compound & case & functional & remark & result \\
\hline
excess sulfur atom in a-MoN & not ZPE-corrected, mean across cells & PBEsol on rescaled r²SCAN geometries & not checked against measurements; an unconverged hop may be higher; leaves out a cell with no converged saddle; for H in metallic glasses such barriers are mostly above the measured ones; a learned potential made the glass & activation energy for permeation per atom relative to triplet S₂ gas 2.07 eV \\
excess oxygen atom in a-Ti₆₀Ni₄₀ & not ZPE-corrected, mean across cells & DFT-r2SCAN & not checked against measurements; for H in metallic glasses such barriers are mostly above the measured ones; a learned potential made the glass & activation energy for permeation per atom relative to triplet O₂ gas -3.64 eV; Ea for diffusion 2.24 eV \\
excess oxygen atom in a-Ru₅₀Ti₅₀ & in one cell, at the highest saddle of the easiest endless path, with nearby atoms Ti 1.92, Ti 2.00, Ti 2.02, Ru 2.11, Ru 2.19 Å away, without zero-point energy & DFT-r2SCAN & not checked against measurements; for H in metallic glasses such barriers are mostly above the measured ones; a learned potential made the glass & activation energy for permeation per atom relative to triplet O₂ gas -2.40 eV; Ea for diffusion 1.77 eV \\
excess fluorine atom in a-Al₆₀Ti₄₀ & not ZPE-corrected, mean across cells & PBEsol on rescaled r²SCAN geometries & not checked against measurements; the chain of hops may not join up in DFT; for H in metallic glasses such barriers are mostly above the measured ones; a learned potential made the glass & activation energy for permeation per atom relative to F₂ gas -2.03 eV; Ea for diffusion 1.47 eV \\
excess sulfur atom in a-Ti₄₂Si₈N₅₀ & not ZPE-corrected, mean across cells & RPBE on rescaled r²SCAN geometries & not checked against measurements; a cell of the glass isn't fully settled; the settled glass's own saddles weren't calculated, which makes the barrier unsure; for H in metallic glasses such barriers are mostly above the measured ones; a learned potential made the glass & activation energy for permeation per atom relative to triplet S₂ gas 1.38 eV \\
excess fluorine atom in a-Ru₇₀Ta₃₀ & single configuration, highest saddle point along the easiest infinite (percolating) pathway, Ta/Ta/Ru neighbours at 2.04/2.06/2.24 Å, no zero-point correction & DFT-r2SCAN & not checked against measurements; for H in metallic glasses such barriers are mostly above the measured ones; a learned potential made the glass & activation energy for permeation per atom relative to F₂ gas 0.46 eV \\
excess boron atom in a-W₂N & in one cell, at the highest saddle of the easiest endless path, with nearby atoms W 2.05, W 2.12, W 2.14, W 2.17, W 2.21 Å away, without zero-point energy & DFT-r2SCAN & not checked against measurements; for H in metallic glasses such barriers are mostly above the measured ones; a learned potential made the glass & effective permeation barrier per atom, relative to α-rhombohedral B 1.38 eV; Ea for diffusion 3.48 eV \\